tetragonal Pb₂ScSbO₆ (P4/mmm, No. 123), at 4 GPa by r2SCAN → calculated energy gap 2.8 eV
orthorhombic Zn₂Cu₃Ca (Cmmm, No. 65), -3% biaxial strain in (010), no Poisson relaxation by PBE → mean NN distance 2.563 Å, minimum first-shell coordination distance d_min of Cu 2.482 Å, longest Cu bond length in the first coordination shell 2.568 Å